First-principles data

hydroxylated α-cristobalite SiO2(101) (single silanols, 4.9 OH/nm²), reaction Ge-O-H* + ZnEt2 → Ge-O-ZnEt* + C2H6 (next cycle's ligand exchange; following O-H* + GeCl4 → O-GeCl3* + HCl and then O-GeCl3* + H2O → O-GeCl2(OH)* + HCl and then O-GeCl2(OH)* + H2O → O-GeCl(OH)2* + HCl and then O-GeCl(OH)2* + H2O → O-Ge(OH)3* + HCl; the grafted Ge is bonded to one O of the surface), in-plane supercell area of 1.63 nm²
functional: RPBE//r2SCAN+rVV10
remark: r2SCAN+rVV10 missed its lab check on barriers
E(TS) − E(adsorbed reactants): 0.66 eV
energy of the transition state with respect to the infinitely separated reactants: 1.17 eV
overall ΔE‡ including the desorption step (greatest rise from any state to any that follows it): 1.17 eV